Computed values

Q: What does WC give for a thin (001)-oriented layer of Cu (roughly 14 angstroms thick)?
A: The calculated band gap E$_{g}$ is 0.0 eV.

Task: estimate the PBE result for the (10-11) surface of PtCu [R-3m] (6.9 Å film).
Answer: calculated band gap E$_{g}$ 0.0 eV

Q: What does PBE+D3 give for SnGeSi$_{4}$O$_{12}$ [No. 5]?
A: The calculated band gap E$_{g}$ is 3.7 eV.

Task: estimate the HSE06@PBE result for InGa3P3As [P1].
Answer: calculated band gap E$_{g}$ 1.7 eV